Calculated properties

When Co6 Ir1 Ni1 (space group P-6m2, no. 187) is calculated with r²SCAN, the mass density is 11.16 g/cc, the mean nearest-neighbour (NN) spacing is 2.470 angstrom, the lattice parameter a is 5.062 angstrom, the lattice constant c is 4.052 angstrom and the average distance from the Ir site to its 12 nearest neighbors is 2.532 angstrom.

When C5 Si4 Sn1 (space group P3m1, no. 156) (ε_biax = +0.75% in the (0001) plane) is calculated with GGA-PBEsol, the directional harmonic mean hole mass ⟨1/mh*⟩⁻¹ is 0.599 m0, the energy difference ΔE with respect to the unstrained lattice is 1.875 meV/atom and the average in-plane stress (tensile positive) is 3.672 GPa.

When AlGaN2 (space group R-3m) (on the lattice of ScGaN2) is calculated with GGA-PBEsol, the static relative permittivity is 327.7.

We ran MACE-MPA-0 (machine-learned potential) on Sc3Al2N5 (space group C2/m) (remark: without LO-TO splitting) and found that its top zone-centre optical mode is 639 1/cm.

We ran MACE-MPA-0+D3(BJ) (machine-learned potential) on a sheet of Bi2 Se2 Te1 (under an in-plane biaxial strain of -2%) and found that its energy difference ΔE with respect to the unstrained lattice is 5.816 meV/atom and its average in-plane stress (tensile positive) is -1.570 N/m.

We ran MS2 on MgAl (space group R-3m) (+0.5% uniaxial strain along [1-100]) and found that its density of states within about 0.2 eV of the Fermi energy is 0.417 states/eV per atom and its average band velocity magnitude at EF is 11.51 10⁵ m/s.

When Cr5 Ge1 O14 Sm3 (space group P3, no. 143) is calculated with PBE+U, the formation energy per atom is -2.68 eV atom⁻¹.

When O4 Ti1 W1 (space group Cmmm, no. 65) (applied [100]–[001] shear of +3.6%) is calculated with vdW-DF-C09, the density of states within about 0.2 eV of the Fermi energy is 0.588 states/eV per atom, the energy difference ΔE with respect to the unstrained lattice is 5.314 meV/atom and the shear stress τ is 4.354 GPa.

When YSc2In2N5 (space group Immm) is calculated with rev-vdW-DF2 (remark: doubtful: it includes the strain energy of another functional's geometry), the formation energy per atom is -1.17 eV atom⁻¹.

We ran HSE on wurtzite InN and found that its computed Eg is 0.69 eV. When it is measured, the band gap is 0.7 eV (300 K, direct).

When B1 In1 N2 (space group P3m1, no. 156) is calculated with rev-vdW-DF2, the average volume per atom is 10.0 Å³/atom.

When rock-salt GeC (space group Fm-3m, no. 225) (ε_biax = +3% in the (001) plane) is calculated with LDA, the minimum optical phonon frequency ω_min at the Γ point (imaginary modes negative) is -200.2 1/cm.